Simulation summary

SiO2/Si(110) stack, Si atom (bonded to 3 Si at 2.35 to 2.37 Å; 0.0 Å from the defect's centre; 0.6 Å into the Si from the interface) at a Si dangling bond (backed by three Si, a centre of the Pb family) (charge -1; 0.6 Å into the Si from the interface) in a stack; r²SCAN ΔSCF on HSE06 geometries (remark: atoms' shifts narrowly missed their lab check; one small model of the interface; the frozen core made Si's shifts 12% too large in test molecules); Si 2p core-level binding-energy shift ΔE_B from the average peak position inside the pristine silicon -1.50 eV
gas-phase reaction IrCl(CO)2 + H2 → IrH(CO)2 + HCl; CCSD(T)//PBE0-D3(BJ) (remark: not checked against measurements); reaction enthalpy at 298 K 102.8 kJ/mol
amorphous HfO2 surface bearing 6.7 OH groups per nm², reaction O-H* + HfI4 → O-HfI3* + HI at a full inhibitor layer of acetylacetone (enol) (bound by Hacac + OH* → C5H7O2* + H2O; 3.3 per nm²), cell footprint 1.19 nm²; rev-vdW-DF2//r²SCAN+rVV10 (remark: not checked against measurements; a surface atom is drawn up, over an unknown barrier; one patch of a glass that a learned potential made); reaction energy from the separated reactants to the adsorbed products 0.01 eV; ΔE_rxn (separated reactants → separated products) 0.38 eV
BaAu2In2 in Pnma, r2SCAN structure, axes b < a < c; r²SCAN+SOC + Boltzmann transport with a constant mean free path (remark: the same calculation in r2SCAN missed its lab check; so anisotropic that a polycrystal's value can lie far from the mean); 1/(e·abs(mean R_H)) at 295 K 2.26 ×10²² cm⁻³; μ_Hall/ℓ (T = 295 K, MFP ℓ in nm) 1.23 cm²/(V s)
the gas-phase dissociative ionization e⁻ + SiMe2(SiMe3) → SiMe(SiMe3) + CH3⁺ + 2 e⁻; B2GP-PLYP-D3(BJ)//ωB97X-D3(BJ) (remark: not checked against measurements); 0 K thermochemical threshold energy 12.71 eV
lateral S divacancy within one S sublayer of unsupported monolayer 2H-MoS2; rev-vdW-DF2 (remark: such values missed their lab check); transition level ε(0/-1) measured from the VBM 1.47 eV; transition level ε(0/-1) measured down from the CBM 0.25 eV; vacuum-referenced (0/-1) charge transition level -4.69 eV; transition level ε(-1/-2) measured from the VBM 2.36 eV; transition level ε(-1/-2) measured down from the CBM -0.64 eV; vacuum-referenced (-1/-2) charge transition level -3.80 eV
asymmetric 27.8° grain boundary (2 -8 7)/(-10 4 1) (Σ13) in CsCl-type NiAl; r²SCAN + Landauer transport (remark: this method missed its lab check on pure metals' clean boundaries; a form of nearly equal energy has another resistance); AR 0.672 fΩ m²; 1 − T̄ for electrons incident from the (2 -8 7) grain (T̄ = mean transmission probability) 41.6 %; 1 − T̄ for electrons incident from the (-10 4 1) grain (T̄ = mean transmission probability) 39.8 %; Landauer–Büttiker conductance per unit area 0.6060 ×10¹⁵ S/m²
TiN(001)/a-HfO2/a-SiO2/TiN(001) with 1.7 nm⁻² of excess O, interstitial H (2.3 Å into the amorphous SiO2 from the electrode's outer plane; nearest its centre are H at 0.0 Å, O at 1.0 Å and O at 1.9 Å) in a stack; PBEsol on r²SCAN geometries (remark: atoms' shifts narrowly missed their lab check; one small model of the interface); O 1s ΔBE due to the defect (initial state, single atom, r = 1.0 Å from the defect centre) 1.34 eV; O 1s ΔBE due to the defect (initial state, single atom, r = 1.9 Å from the defect centre) 0.12 eV; Si 2p ΔBE due to the defect (initial state, single atom, r = 2.3 Å from the defect centre) 0.63 eV; O 1s ΔBE due to the defect (initial state, single atom, r = 2.5 Å from the defect centre) 0.30 eV; Ti 2p ΔBE due to the defect (initial state, single atom, r = 2.5 Å from the defect centre) -0.39 eV; N 1s ΔBE due to the defect (initial state, single atom, r = 2.7 Å from the defect centre) 0.03 eV
amorphous Ir80O20, melt-quenched; PBEsol (remark: its elements have begun to separate, so it may depend on the cell's size; a learned potential made the glass); Fermi-level density of states 0.95 states/(eV atom)
amorphous In-Ga-O with In:Ga = 3:1, O atom (bonded to 2 In and 1 Ga; to 3 In and 1 Ga without the defect; 2.47 Å from the defect) at an O vacancy (charge +2; the missing O was bonded to 2 In and 1 Ga; nearest metals In at 2.1 Å, Ga at 2.4 Å, In at 2.8 Å, In at 3.1 Å and In at 3.5 Å); r²SCAN (remark: such values missed their lab check; a learned potential made the glass; includes a lasting rearrangement of the glass); ¹⁷O QCC (C_Q) 5.47 MHz; electric-field-gradient (EFG) asymmetry η 0.57
aqueous [FeCl3(H2O)2]⁻, trigonal bipyramidal, quintet; B3LYP-D4/C-PCM with no outer waters; bond length r(O-H) at the H bearing the most positive charge 0.972 Å; zero-point energy 132.9 kJ/mol; coordination number of the Fe center 5
V_Al at the fcc Al(210) surface, surface reconstruction not considered; PBEsol (remark: the same calculation in r2SCAN missed its lab check on pure metals' adatoms; this ideal face wouldn't be stable in equilibrium); migration barrier parallel to [001] 0.59 eV; migration barrier across [001] 0.68 eV